At the r2SCAN+U level, Sr4CoIr3O12 (P-1) shows a Co 3d electron count per atom (filled states) of 7.1, an occupied Co 3d band centre relative to EF of -3.60 eV, an Ir 5d electron count per atom (filled states) of 6.5, an occupied Ir 5d band centre relative to EF of -4.26 eV, an O 2p electron count per atom (filled states) of 5.1 and an occupied O 2p band centre relative to EF of -3.86 eV.

At the r2SCAN+rVV10 level, C6H14N8O2 (C2/c) shows a N 2p electron count per atom (filled states) of 3.3 and a mean energy of the filled nitrogen 2p states measured from the valence band edge of -3.63 eV.

According to r²SCAN, Y2Pt4CuSi3 (P-4m2) has a Si 3p electron count per atom (filled states) of 3.0 and an occupied Si 3p band centre relative to EF of -4.23 eV.

According to r2SCAN+U, wolframite-type NiMoO4 (P2/c) has a Ni 3d electron count per atom (filled states) of 8.1, a mean energy of the filled nickel 3d states measured from the valence band edge of -2.48 eV, a Mo 4d electron count per atom (filled states) of 3.3, a mean energy of the filled molybdenum 4d states measured from the valence band edge of -4.35 eV, an O 2p electron count per atom (filled states) of 4.9 and a mean energy of the filled oxygen 2p states measured from the valence band edge of -2.85 eV.

According to r²SCAN, AgAu4ZnAl2 (R-3m) has an Ag 4d electron count per atom (filled states) of 9.8, an occupied Ag 4d band centre relative to EF of -5.18 eV, an Au 5d electron count per atom (filled states) of 9.7, an occupied Au 5d band centre relative to EF of -5.46 eV, a Zn 3d electron count per atom (filled states) of 10 and an occupied Zn 3d band centre relative to EF of -8.15 eV.

According to r²SCAN, Ce3Y5N8 (R-3m) has a Ce 5d electron count per atom (filled states) of 1.7, an occupied Ce 5d band centre relative to EF of -3.23 eV, a Ce 4f electron count per atom (filled states) of 1.0, an occupied Ce 4f band centre relative to EF of -1.17 eV, an Y 4d electron count per atom (filled states) of 1.4 and an occupied Y 4d band centre relative to EF of -3.03 eV.

At the r²SCAN level, ScFe5 (F-43m) shows a Sc 3d electron count per atom (filled states) of 2.0, an occupied Sc 3d band centre relative to EF of -1.61 eV, a Fe 3d electron count per atom (filled states) of 6.8 and an occupied Fe 3d band centre relative to EF of -2.10 eV.

At the r2SCAN+U level, LaTi3O7 (P21/m) shows an O 2p electron count per atom (filled states) of 4.9 and a mean energy of the filled oxygen 2p states measured from the valence band edge of -4.91 eV.